We ran r²SCAN on the (100) surface of MgCdHg3S5 in Imm2 (8.3 Å film) and found that its VBM depth below vacuum is 6.0 eV. When a sheet of NbSSe in R3m (1 layer) is calculated with PET-MAD-S 1.6 (machine-learned potential) (remark: doubtful: it includes the strain energy of another functional's geometry), the formation energy is -1.1 eV/atom. When the (0001) surface of ilmenite magnesium titanate (18.5 Å thick film) is calculated with HSE03, the E_vac − E_CBM is 1.9 eV. We ran PBE0@PBE on a two-dimensional crystal of monoclinic Zr3S4Se2 in C2/m (2-layer-thick film) and found that its calculated band gap is 2.2 eV. When the (11-20) surface of rhombohedral InBP2 in R3m (5.4 Å thick film) is calculated with PBEsol+D3(BJ), the calculated direct band gap is 0.413 eV. When a Ga-on-Sn substitution (site 2 of 3) in orthorhombic ordered Sn0.75Ge0.25O2 in Pmmm (1 out of 6) is calculated with PBE, the calculated largest Eg near the Fermi energy is 0.783 eV and the calculated energy of the lowest unoccupied state relative to the highest occupied state is 0.000 eV. When tetragonal Cs2HI in P4/mbm is calculated with SCAN (remark: doubtful: it includes the strain energy of another functional's geometry), the formation energy is -1.0 eV/atom. When monoclinic ordered In0.5Ga0.5P0.5As0.5 in Pm is calculated with PBEsol, the mass per unit volume is 5.046 g/cc, the mean nearest-neighbour distance is 2.434 angstrom, the a-axis length is 6.685 angstrom, the length of lattice vector b is 4.053 angstrom, the lattice constant c is 7.055 angstrom and the conventional-cell β is 90.22 degrees. When monoclinic In3Se2S in Cm is calculated with PBEsol+D3, the directional harmonic mean hole mass ⟨1/mh*⟩⁻¹ is 0.122 mₑ. We ran MACE-MPA-0+D3(BJ) (machine-learned potential) on triclinic GaAl2PSbAs in P1 and found that its K0 is 78 GPa. When the (110) surface of tetragonal ordered Mg0.8Zn0.2O in I4/m (4.7 Å thick film) is calculated with PBE (remark: doubtful: it includes the strain energy of another functional's geometry), the surface energy per unit area is 1.7 J m-2. When the (11-20) surface of trigonal RhCo2 in P-3m1 (3.9 Å thick film) is calculated with PBE, the magnetization M is 1.5 μB per atom.